Computed values

crystal & system & functional & remark & result \\
\hline
gaseous Ir(thd)(chd) & chd: 1,3-cyclohexadiene, thd: 2,2,6,6-tetramethyl-3,5-heptanedionato & PBE0-D3(BJ) & - & d(Ir-O), centre to ligand 2.022 Å; shortest centre–ligand Ir–C bond length 2.069 Å; largest Ir-C separation between central Ir and a ligand C 2.103 Å; IAO net atomic charge on the central iridium atom 0.70 e; QTAIM charge on the central Ir 0.77 e \\
gaseous Ir(hfac) & name: (hexafluoroacetylacetonato)iridium & ωB97X-D3(BJ) & - & distance between the central Ir atom and a coordinating O atom 1.909 Å; O–Ir–O valence angle 101 deg \\
gaseous Ir(OMe) & name: methoxoiridium & ωB97X-D3(BJ) & - & Ir–O distance 1.854 Å \\
gaseous Ir(hfac)(C2H4)2⁻ & doublet, anion of: bis(ethylene)(hexafluoroacetylacetonato)iridium & ωB97X-D3(BJ) & - & distance between the central Ir atom and a coordinating O atom 2.034 Å; distance between the central Ir atom and a coordinating C atom 2.085 Å; C2H4-Ir-C2H4 angle 97 degrees; smallest C2H4-Ir-O angle 85 degrees; largest C2H4-Ir-O angle 178 degrees; O–Ir–O valence angle 93 deg \\
transition state of the gas-phase ligand exchange Ir(acac)(CO)2 + SiH(CH3)3 → IrH(CO)2 + Si(CH3)3(OC(CH3)(CHC(CH3)(O))) & singlet path, step 2 of 2; acac: acetylacetonate & ωB97X-D3(BJ) & - & iridium–oxygen distance for the bond that the reaction cleaves 2.25 Å; Mayer bond order (MBO) of the Ir–O bond cleaved during the reaction 0.32; silicon–hydrogen distance for the bond that the reaction cleaves 3.08 Å; Mayer bond order (MBO) of the Si–H bond cleaved during the reaction 0.00; Ir–H distance (bond formed in the reaction) 1.64 Å; MBO of the Ir–H bond that forms in the reaction 0.86 \\
gaseous Ir(hfac)(C2H4)2⁺ & doublet, cation of: bis(ethylene)(hexafluoroacetylacetonato)iridium & ωB97X-D3(BJ) & - & distance between the central Ir atom and a coordinating O atom 2.018 Å; distance between the central Ir atom and a coordinating C atom 2.157 Å; C2H4-Ir-C2H4 angle 98 degrees; smallest C2H4-Ir-O angle 86 degrees; largest C2H4-Ir-O angle 176 degrees; O–Ir–O valence angle 90 deg \\
the transition state of the gas-phase ligand exchange Ir(acac)(CO)2 + SiCl4 → IrCl(CO)2 + SiCl3OC(CH3)(CHC(CH3)(O)) & singlet path, step 2 of 2; acac: acetylacetonate & ωB97X-D3(BJ) & - & iridium–oxygen distance for the bond that the reaction cleaves 2.25 Å; Mayer bond order (MBO) of the Ir–O bond cleaved during the reaction 0.15; silicon–chlorine distance for the bond that the reaction cleaves 2.35 Å; Mayer bond order (MBO) of the Si–Cl bond cleaved during the reaction 0.65; Ir–Cl distance (bond formed in the reaction) 2.37 Å; MBO of the Ir–Cl bond that forms in the reaction 0.54 \\
the transition state of the gas-phase ligand exchange Ir(acac)(CO)2 + SiH2I2 → IrI(CO)2 + SiH2IOC(CH3)(CHC(CH3)(O)) & singlet path, step 1 of 2; acac: acetylacetonate & ωB97X-D3(BJ) & - & iridium–oxygen distance for the bond that the reaction cleaves 2.09 Å; Mayer bond order (MBO) of the Ir–O bond cleaved during the reaction 0.46; silicon–iodine distance for the bond that the reaction cleaves 2.49 Å; Mayer bond order (MBO) of the Si–I bond cleaved during the reaction 0.94; Ir–I distance (bond formed in the reaction) 2.76 Å; MBO of the Ir–I bond that forms in the reaction 0.39 \\
gaseous IrOI2⁺ & singlet, cation of: diiodooxoiridium & ωB97X-D3(BJ) & a ground state's spin is unsure & Ir–O distance 1.628 Å; distance between the central Ir atom and a coordinating I atom 2.433 Å; I–Ir–I valence angle 110 deg; I–Ir–O angle 125 deg \\
gas-phase protolysis Ir(acac)(CO)2 + CH3OH → Ir(CH3O)(CO)2 + Hacac & Hacac: acetylacetone (enol), acac: acetylacetonate & ωB97X-D3(BJ) & - & Ir-O bond length in the first product (bond formed by the reaction) 1.88 Å; Mayer bond index for the Ir-O bond formed in the first product 0.92; Hirshfeld stockholder charge on the first product's iridium atom 0.15 e; length of the new hydrogen–oxygen bond in the second reaction product 1.01 Å; Mayer bond order of the new H-O bond in the second product 0.86 \\
the product complex of the gas-phase protolysis Ir(acac)(CO)2 + H2O2 → Ir(OOH)(CO)2 + Hacac & singlet; Hacac: acetylacetone (enol), acac: acetylacetonate & ωB97X-D3(BJ) & - & iridium–oxygen distance for the bond that the reaction cleaves 2.12 Å; Mayer bond order (MBO) of the Ir–O bond cleaved during the reaction 0.29; hydrogen–oxygen distance for the bond that the reaction cleaves 3.96 Å; Mayer bond order (MBO) of the H–O bond cleaved during the reaction 0.00; Ir–O distance (bond formed in the reaction) 2.01 Å; MBO of the Ir–O bond that forms in the reaction 0.66 \\
gaseous Ir(acac)(CO)2 & name: (acetylacetonato)dicarbonyliridium & ωB97X-D3(BJ) & - & distance between the central Ir atom and a coordinating O atom 2.041 Å; distance between the central Ir atom and a coordinating C atom 1.847 Å; C–Ir–C valence angle 90 deg; min ∠C-Ir-O 91 deg; largest C–Ir–O bond angle 179 deg; O–Ir–O valence angle 88 deg \\
gas-phase protolysis Ir(acac)3 + HCl → Ir(acac)2Cl + Hacac & Hacac: acetylacetone (enol), acac: acetylacetonate & ωB97X-D3(BJ) & - & d(Ir-O) for the reacting bond of reactant 1 2.01 Å; Mayer's bond order for the reacting iridium-oxygen bond in the first-listed reactant 1.12; atomic charge of Ir in the first reactant from Hirshfeld population analysis 0.36 e; reacting H-Cl bond distance in reactant 2 1.28 Å; Mayer bond order (MBO) of the reactive H–Cl bond in the second reactant 0.99 \\
gaseous Ir(hfac)(cod)⁺ & doublet, cation of: (1,5-cyclooctadiene)(hexafluoroacetylacetonato)iridium & ωB97X-D3(BJ) & - & distance between the central Ir atom and a coordinating O atom 2.028 Å; shortest centre–ligand Ir–C bond distance 2.146 Å; longest Ir–C distance from the central atom to a ligand 2.151 Å; O–Ir–O valence angle 90 deg; O-Ir-cod angle 135 degrees \\
gaseous Ir(OMe)2⁻ & triplet, anion of: dimethoxoiridium & ωB97X-D3(BJ) & - & distance between the central Ir atom and a coordinating O atom 1.931 Å; O–Ir–O valence angle 180 deg \\
gas-phase ligand exchange Ir(acac)(CO)2 + AlH(CH3)2 → IrH(CO)2 + Al(acac)(CH3)2 & acac: acetylacetonate & ωB97X-D3(BJ) & - & d(Ir-O) for the reacting bond of reactant 1 2.04 Å; Mayer's bond order for the reacting iridium-oxygen bond in the first-listed reactant 0.94; atomic charge of Ir in the first reactant from Hirshfeld population analysis 0.09 e; reacting Al-H bond distance in reactant 2 1.59 Å; Mayer bond order (MBO) of the reactive Al–H bond in the second reactant 0.94; Hirshfeld charge of the aluminum atom in the second reactant 0.55 e \\